{"formula": "amorphous InGaZnO4", "case": "O atom (bonded to 2 Ga; to 1 In, 1 Ga and 1 Zn without the defect; 2.74 Å from the defect) at an O vacancy (charge +2; the missing O was bonded to 1 In and 2 Ga; nearest metals In at 2.1 Å, Ga at 2.6 Å, Ga at 2.7 Å, Ga at 2.8 Å and Zn at 3.0 Å)", "xc": "r2SCAN", "remark": "not checked against measurements; a learned potential made the glass; includes a lasting rearrangement of the glass; without the cell's charged background, about 0.2 eV higher per unit of positive charge; with the core hole its sign may differ", "initial-state O 1s binding-energy shift (relative to its element's mean in the defect-free film) [eV]": -0.43, "initial-state O 1s binding-energy shift (relative to the same atom without the defect) [eV]": -0.28}